Simulation summary

PET-OMAD-S (machine-learned potential) gives a (112̄0) slab of rhombohedral TiNbCN in R3m (7.7 Å film) a γ_surf of 3.14 J m-2. PET-MAD-S 1.6 (machine-learned potential) predicts that a (112̄0) slab of NiAs-type PtSb (4.2 Å film) has a γ_surf of 0.51 J m-2. DFT (r2SCAN) gives a (010) slab of orthorhombic NbW₃ in Cmmm (4.5 Å film) a γ_surf of 3.14 J m-2. PBE+U+D3(BJ) predicts that a (101̄0) slab of trigonal Cu₂InAlO₄ in P3̄m1 (5.4 Å film) (remark: doubtful: it includes the strain energy of another functional's geometry) has a γ_surf of 0.97 J m-2. revPBE+D3(BJ) predicts that the (100) surface of Si3C2Ge in I-4m2 (8.2 Å film) (remark: doubtful: it includes the strain energy of another functional's geometry) has a γ_surf of 1.72 J m-2. DFT (PBE) predicts that a (112̄0) slab of trigonal Si₂CGe in P3m1 (3.5 Å film) has a γ_surf of 0.30 J m-2. revPBE predicts that the (11-20) surface of Y2CH2 in P-3m1 (7.3 Å film) (remark: doubtful: it includes the strain energy of another functional's geometry) has a γ_surf of 1.41 J m-2. PET-OMAD-S (machine-learned potential) predicts that a (100) slab of tetragonal Nb₄CN₂ in I4/mmm (11.1 Å film) has a γ_surf of 1.60 J m-2. MACE-MPA-0 (machine-learned potential) gives the (100) surface of InCu3O2 in P2 (9.1 Å film) a γ_surf of 0.42 J m-2. SevenNet-0 (machine-learned potential) gives a (100) slab of tetragonal GaAlWO₆ in P4̄2₁m (6.9 Å film) a γ_surf of 1.04 J m-2. BLYP gives a (112̄0) slab of rhombohedral YAlO₃ in R3̄c (10.6 Å film) (remark: doubtful: it includes the strain energy of another functional's geometry) a γ_surf of 1.08 J m-2. PET-OMAD-S (machine-learned potential) predicts that a (0001) slab of trigonal SnO₂ in P3₁21 (6.3 Å film) has a γ_surf of 0.85 J m-2. r2SCAN+rVV10 predicts that the (110) surface of zinc-blende TiC in F-43m (11.7 Å film) (remark: doubtful: it includes the strain energy of another functional's geometry) has a γ_surf of 2.29 J m-2. As measured, TiC (Fm-3m) has a mean surface energy of 1.19 J/m² (face). DFT (PBE) predicts that a (001) slab of trirutile Fe₂TeO₆ (9.0 Å film) (remark: not the ground state) has a γ_surf of 0.85 J m-2. DFT-LDA predicts that a (100) slab of orthorhombic PdNiGeSi in Pmn2₁ (6.9 Å film) (remark: doubtful: it includes the strain energy of another functional's geometry) has a γ_surf of 1.84 J m-2. DFT (PBEsol) predicts that a (110) slab of tetragonal Na₄H₃F in P4/mmm (4.7 Å film) has a γ_surf of 0.24 J m-2.